Simulation summary

r²SCAN gives a-Sn0.57Zr0.24In0.11Ga0.08O1.905 (remark: a learned potential made the glass) a DC dielectric constant of 16.9.
r²SCAN gives a-Ta0.42Sc0.36Hf0.22O2.03 (remark: a learned potential made the glass) a DC dielectric constant of 20.3.
r²SCAN predicts that amorphous Nb25Te75 oxide (remark: a learned potential made the glass) has a DC dielectric constant of 25.3.
r²SCAN gives amorphous Hf82Sc18 oxide (remark: a learned potential made the glass) a DC dielectric constant of 19.2.
r²SCAN predicts that a-Hf0.75Al0.25OxNy (N/(N+O) = 0.1) (remark: a learned potential made the glass) has a DC dielectric constant of 17.5.
r²SCAN predicts that a-Si0.61B0.26Ba0.13O1.74 (remark: a learned potential made the glass) has a DC dielectric constant of 5.28.
r²SCAN gives a-Al0.38Hf0.33Mg0.29O1.52 (remark: a learned potential made the glass) a DC dielectric constant of 13.2.
r²SCAN predicts that amorphous In50Sn28Al16Zn6 oxide (remark: a learned potential made the glass) has a DC dielectric constant of 15.0.
r²SCAN gives amorphous Si66Ca34 oxynitride with 7% N (remark: a learned potential made the glass) a DC dielectric constant of 7.52.
r²SCAN predicts that a-Si0.73Al0.15Sr0.12O1.805 (remark: a learned potential made the glass) has a DC dielectric constant of 5.98.
r²SCAN gives a-Hf0.73Ti0.15Si0.12O2 (remark: a learned potential made the glass) a DC dielectric constant of 15.6.
r²SCAN predicts that a-Al0.35Si0.35K0.25Sr0.05O1.4 (remark: a learned potential made the glass) has a DC dielectric constant of 6.83.
r²SCAN gives a-Ta0.77Al0.23O2.27 (remark: a learned potential made the glass) a DC dielectric constant of 15.5.
r²SCAN gives a-Hf0.58La0.28Si0.08Ba0.06OxNy (N/(N+O) = 0.14) (remark: a learned potential made the glass) a DC dielectric constant of 20.7.
r²SCAN predicts that amorphous Hf59Al35Si6 oxide (remark: a learned potential made the glass) has a DC dielectric constant of 15.1.
r²SCAN predicts that a-Sn0.71Ga0.29O1.855 (remark: a learned potential made the glass) has a DC dielectric constant of 13.4.
r²SCAN gives amorphous Al42Hf33Zr25 oxide (remark: a learned potential made the glass) a DC dielectric constant of 15.6.
r²SCAN predicts that a-Zr0.42Hf0.31La0.27OxNy (N/(N+O) = 0.4) (remark: a learned potential made the glass) has a DC dielectric constant of 24.6.
r²SCAN predicts that a-Ta0.44Si0.29Al0.21Ti0.06O2.115 (remark: a learned potential made the glass) has a DC dielectric constant of 9.90.
r²SCAN predicts that a-Si0.92Zr0.08OxNy (N/(N+O) = 0.1) (remark: a learned potential made the glass) has a DC dielectric constant of 4.88.
r²SCAN predicts that a-B0.59Al0.41O1.5 (remark: a learned potential made the glass) has a DC dielectric constant of 5.38.
r²SCAN predicts that amorphous Ge19Si16Sn15Te50 (remark: a learned potential made the glass) has a DC dielectric constant of 29.1.
r²SCAN predicts that a-In0.5Zn0.3Sn0.2O1.45 (remark: a learned potential made the glass) has a DC dielectric constant of 14.6.
r²SCAN predicts that a-Hf0.51Y0.35La0.14O1.755 (remark: a learned potential made the glass) has a DC dielectric constant of 18.7.